Crystal, Space group, Case, Functional, Work function [eV]
rhombohedral C3Fe17Y2, "R-3m, No. 166", "(10-11) slab, terminated by a half layer of Fe, with 2 Fe beneath", r2SCAN, 3.93
tetragonal PPd5Sn, "P4/mmm, No. 123", "(001) slab, terminated by a half layer of P, with 2 Pd beneath", r2SCAN, 5.48
tetragonal Bi10Ca11, "I4/mmm, No. 139", "(001) slab, Ca4Bi8-terminated, with 4 Ca beneath", r²SCAN+rVV10, 4.21
Ti4InGaN2, P-6m2, "(10-11) surface, ending in N over Ga", r2SCAN, 4.27
MgTi3N4, Cmmm, "(010) surface, ending in Ti2N2 over MgTiN2", r2SCAN, 2.90
Bi3GeS6, Cmc21, "(010) surface, ending in Bi (out of 3 Bi) over 2 S", r²SCAN+rVV10, 4.06
rhombohedral plutonium monosulfide (PuS), "R-3m, No. 166", "(0001) slab, terminated by a half layer of Pu, with S beneath", r2SCAN, 2.44
CoGa2Al, Cmcm, "(001) surface, ending in Ga over CoAl", r2SCAN, 4.14
orthorhombic BIr2Zn2, "Cmcm, No. 63", "(010) slab, terminated by 2 Zn, with Zn beneath", r2SCAN, 3.74
tetragonal DyNi2P2, "I4/mmm, No. 139", "(103) slab, Ni-terminated, with P beneath", r2SCAN, 3.98
YPdSn, P-62m, "(0001) surface, ending in Pd2Sn3 over Y3Pd", r2SCAN, 4.67
La2RuPd3Ge4, P-4m2, "(100) surface, ending in LaPd2Ge2 over LaRuPdGe2", r2SCAN, 3.91
monoclinic Ca2Pd2Sb, "C2/c, No. 15", "(001) slab, Sb-terminated, with Ca beneath", r2SCAN, 4.10
V2CuAl, P21/m, "(10-1) surface, ending in Al over Cu", r2SCAN, 4.59
triclinic Ba2CrCu2F12, "P-1, No. 2", "(001) slab, F-terminated, with F beneath", r2SCAN, 7.50
Heusler AlCo2Ta, -, "(100) slab, TaAl-terminated, with 2 Co beneath", r2SCAN, 4.26
cubic La6Mg23Sb, "Fm-3m, No. 225", "(110) slab, terminated by 2 Mg, with 2 La beneath", r2SCAN, 3.42
monoclinic Pd7Se2, "P2_1/c, No. 14", "(10-4) slab, Se-terminated, with 2 Pd beneath", r2SCAN, 5.00
tetragonal BaP2Ru2, "I4/mmm, No. 139", "(101) slab, terminated by a half layer of Ba, with Ru beneath", r2SCAN, 2.88
trigonal MgO6RhTe, "P-31c, No. 163", "(10-10) slab, terminated by TeO2 (out of RhTeO4), with RhO2 (out of RhTeO4) and Mg2O4 beneath", r2SCAN, 5.66
rhombohedral NTi3, "R-3c, No. 167", "(0001) slab, N-terminated, with 3 Ti beneath", r2SCAN, 4.47
cubic CeSn3, "Pm-3m, No. 221", "(110) slab, terminated by 2 Sn, with CeSn beneath", r2SCAN, 4.23
Ti2VAl3, Cmmm, "(110) surface, ending in half a plane of Al over Ti, Al and Ti", r2SCAN, 4.00
orthorhombic Bi3Sc4Te, "Cmmm, No. 65", "(010) slab, Sc2Bi2-terminated, with Sc2BiTe beneath", r²SCAN+rVV10, 3.89
orthorhombic Au2Mg, "Cmcm, No. 63", "(010) slab, Au-terminated, with Au beneath", r2SCAN, 4.82
rhombohedral Ag3BiCa4, "R-3m, No. 166", "(0001) slab, Ca-terminated, with Bi beneath", r2SCAN, 2.12
La3In5, Cmcm, "(110) surface, ending in half a plane of In over La", r2SCAN, 3.73
Heusler Co2SnZr, "Fm-3m, No. 225", "(100) slab, ZrSn-terminated, with 2 Co beneath", r2SCAN, 3.62
tetragonal CdCu4S8Sn2Zn, "P-42m, No. 111", "(102) slab, terminated by a half layer of S, with Cu2CdSnS4 beneath", r2SCAN, 5.46
rhombohedral Al6Ge5, "R-3c, No. 167", "(0001) slab, Ge-terminated, with 3 Al beneath", r2SCAN, 4.89
cubic N8NbTi7, "Fm-3m, No. 225", "(100) slab, Ti3NbN4-terminated, with Ti4N4 beneath", r2SCAN, 2.75
tetragonal Al4Fe3Ni, "P4/mmm, No. 123", "(001) slab, Ni-terminated, with Al beneath", r2SCAN, 4.58